{"formula": "silicon (100) surface in the 2×1 reconstruction with one hydrogen atom bonded to each dimer atom", "case": "C atom (in C2H6Ga; bonded to 3 H and Ga; one of 2 alike) of the adsorbed product of the step Si-H* + GaMe3 → Si-GaMe2* + CH4, θ = 0.85 nm⁻²", "xc": "HSE06 ΔSCF on r²SCAN+rVV10 geometries", "remark": "not checked against measurements; the product may have lower forms", "C 1s core-level shift relative to C bonded to 3 H and Ga in gas-phase GaMe3 [eV]": -1.01}
{"formula": "adsorbate-free Ru (0001) facet", "case": "C atom (in C2H5; bonded to 3 H and C; one of 2 alike) of reacted GaEt3 (split into C2H5Ga (on Ru) and 2 × C2H5 (on Ru)), θ = 0.99 nm⁻²", "xc": "RPBE ΔSCF on r²SCAN+rVV10 geometries", "remark": "not checked against measurements; other products may be lower", "C 1s binding energy shift relative to C bonded to 3 H and C in gas-phase triethylgallium, after adding the work function of the adsorbate-free surface [eV]": -0.72}